DFT results

Formula	Case	Method	Remark	Nf↑ − Nf↓ in the atom's PAW sphere [electrons]
monoclinic gallium oxide	Sr incorporated on the Ga sublattice, charge +1, spin 1, on the Ga site with 6 O at a mean 2.00 Å, about Cs symmetry, nucleus: Sr with 7 O at 2.25 to 2.87 Å, part of the defect, 2.39 Å from the atom with the most spin	HSE	a lower, rearranged state exists	0.003